Formula, Space group, System, Theory, Remark, Result
glassy InGaZnO4, -, "O atom (bonded to 3 Ga; to 2 Ga and 1 Zn without the defect; 1.88 Å from the defect) at an O vacancy (charge 0; the missing O was bonded to 2 Ga and 1 Zn; nearest metals Ga at 1.1 Å, Zn at 2.1 Å, Ga at 2.8 Å, Ga at 3.0 Å and Ga at 3.2 Å)", HSE06 on r2SCAN geometries, "such values missed their lab check; a learned potential made the glass; the sign means little, as η is near 1", quadrupole coupling C_Q of ¹⁷O 5.41 MHz
an isolated pair of neutral Li and Nb atoms, -, "lowest electronic state found, relative to the separate atoms", scalar-relativistic MP2, not checked against measurements, interaction energy (0.1 Å apart) 8466.6 eV; interaction energy (0.125 Å apart) 5850.1 eV; interaction energy (0.15 Å apart) 4231.6 eV; interaction energy (0.2 Å apart) 2460.2 eV; interaction energy (0.25 Å apart) 1593.5 eV; interaction energy (0.3 Å apart) 1101.7 eV
amorphous In-Ga-Zn-O (In:Ga:Zn = 4:2:3), -, "O atom (neighbours Ga at 1.83 Å (which has 4 O), In at 2.11 Å (5 O), In at 2.14 Å (5 O)), quenched structure 2, no defects, broadening of 1 eV, energy axis shifted so the ZnO peak matches experiment", r2SCAN with a full core hole, such values missed their lab check; a learned potential made the glass, onset of the O K-edge absorption (where the cross-section reaches 0.25 Mb) 531.67 eV; centroid of the O K-edge absorption (over 528 to 548 eV) 538.07 eV; peak energy of the O K-edge absorption (1st of 2 peaks) 534.5 eV; peak energy of the O K-edge absorption (2nd of 2 peaks) 538.6 eV
AlH2I adsorbed on the Al-terminated Al3Ta(110) surface, -, -, RPBE//rev-vdW-DF2, the same calculation in rev-vdW-DF2 missed its lab check on binding energies, harmonic free energy of adsorption at 10 Pa (200 °C) -0.35 eV; harmonic free energy of adsorption at 10 Pa (300 °C) -0.08 eV; harmonic free energy of adsorption at 10 Pa (400 °C) 0.19 eV
monoclinic hafnium dioxide, "P21/c, monoclinic", "Ba dopant on a Hf site (Ba(Hf)), net spin moment: 1 μB for charge -1, 0 μB for charge -2", HISS, one charge is never the lowest (negative U), mass-weighted displacement ΔQ between the charge states (-1/-2) 4.81 amu^½ Å; largest displacement of an atom between the charge states (-1/-2) 0.31 Å
"Si0.5Ge0.5(100)-(2×1), with one H on each dimer atom", -, "O atom (bonded to 2 Si of the surface) of reacted N2O (split into N2 (with no bond to the surface) and O (on Si)), coverage 0.82 per nm²", PBEsol ΔSCF on r2SCAN+rVV10 geometries, not checked against measurements; one random arrangement of the alloy; other products may be lower, core-level O 1s binding-energy shift (relative to O bonded to N in gaseous N2O) -5.94 eV
an O vacancy holding two H in amorphous In-Ga-Zn oxide (In:Ga:Zn = 1:2:1), -, -, HSE06 (relaxed in HSE06), a learned potential made the glass; not checked against measurements, "standard deviation over sites of the lowest single-hop barrier (charge 0, from two H on metals to one H on metal and a hydroxyl) 0.24 eV; standard deviation over sites of the lowest single-hop barrier (charge 0, H moves among the metals) 0.43 eV"
organosilicate glass (SiCOH) with CH2 as a quarter of its bridges (modelled as Si32C16O48H32), -, "reaction Si-C + HF → Si-F + H-C of one molecule with one Si-C bond, at one 1.85 Å bond picked for a low transition state, with the attacked Si bonded to 2 O and 2 C, and the leaving C to 2 H and 2 Si at angles of 107°, 108° and 120° to the bond, in the product", r2SCAN+rVV10, the glass is a bond-switching model, Bader charge of the attacked Si 3.16 e; Bader charge of the leaving C -0.72 e; Bader charge of the molecule's F -0.86 e; Bader charge of the transferred H 0.02 e
EtCpH adsorbed on Al-terminated RuAl(100), -, EtCpH: 1-ethylcyclopentadiene, rev-vdW-DF2, -, zero-point energy change on adsorption -0.03 eV; net Bader charge on the adsorbate -1.58 e; work function change on adsorption (one adsorbate per 1.07 nm²) 0.10 eV; highest harmonic wavenumber of the adsorbate 3081 cm-1
SiF3N(CH3)2 adsorbate on the Si termination of HfSi(210) (axis convention b < c < a), -, -, r2SCAN+rVV10//rev-vdW-DF2, the same calculation in rev-vdW-DF2 missed its lab check, "adsorption energy (negative if bound) -1.06 eV; formation energy (against CH4(g), NH3(g), SiH4(g), HF(g) and H2(g)) -3.71 eV"
atomic F adsorbed on Ni/Si-terminated NiSi(010) (axes b < a < c), -, -, rev-vdW-DF2, -, zero-point energy change on adsorption 0.05 eV; net Bader charge on the adsorbate -0.88 e; work function change on adsorption (one adsorbate per 1.16 nm²) 0.16 eV; highest harmonic wavenumber of the adsorbate 603 cm-1
Σ17 (410)[001] symmetric tilt grain boundary in rutile SnO2, -, -, r²SCAN, not checked against measurements, work of cleaving the perfect crystal on the boundary's planes 4.64 J/m²
cubic Co (cobalt), "Fm-3m, cubic", "freestanding 0.2 nm (111) film, thickness of 1 atomic plane", PBEsol, this method missed its lab check on elements' work functions, work function 5.15 eV
Langmuir–Hinshelwood step cyclo[C(CH)CCCCHCH](a) + O(a) → cyclo[C(C)CCCCHCH](a) + OH(a) over Ru(10-15), -, -, rev-vdW-DF2, -, C-H distance in the transition state (breaking bond) 1.35 Å; H-O distance in the transition state (forming bond) 1.26 Å; magnitude of the transition state's imaginary frequency (rigid slab) 1519 cm-1; net Bader charge on the adsorbate in the transition state -1.95 e; zero-point correction to the forward barrier -0.14 eV
wurtzite gallium(III) nitride, -, "vacancy on the N sublattice (V(N)), net spin moment: 1 μB for charge +2, 0 μB for charge +1", r2SCAN + one-dimensional multiphonon theory with HSE06 coupling, "one charge is never the lowest (negative U); one charge would lose its carrier to a band; from an extrapolated curve; other routes probably dominate; such values missed their lab check badly, and real capture can be far faster", direct multiphonon capture cross-section at 300 K (electron capture at charge +2) 1e-20 cm²
wurtzite Al0.67Sc0.33N co-doped with Ti on 2.08% of cation sites and C on 2.08% of anion sites, -, "unstressed, disorder represented by a single Al31Sc16TiCN47 quasirandom cell", r2SCAN+rVV10, this method missed its lab check, electromechanical coupling kt² 22.2 %